When Sr<sub>3</sub>Cu<sub>11</sub> (Immm) is calculated with r2SCAN, the PDOS(E<sub>F</sub>) of strontium 4d orbitals per eV per atom of Sr is 0.44 and the PDOS(E<sub>F</sub>) of copper 3d orbitals per eV per atom of Cu is 0.079.
When CaPd4GaSn2 (R-3m) is calculated with r2SCAN, the PDOS(E<sub>F</sub>) of calcium 3d orbitals per eV per atom of Ca is 0.34, the PDOS(E<sub>F</sub>) of palladium 4d orbitals per eV per atom of Pd is 0.24, the PDOS(E<sub>F</sub>) of gallium 4s orbitals per eV per atom of Ga is 0.091, the PDOS(E<sub>F</sub>) of gallium 4p orbitals per eV per atom of Ga is 0.22, the PDOS(E<sub>F</sub>) of tin 5s orbitals per eV per atom of Sn is 0.080 and the PDOS(E<sub>F</sub>) of tin 5p orbitals per eV per atom of Sn is 0.48.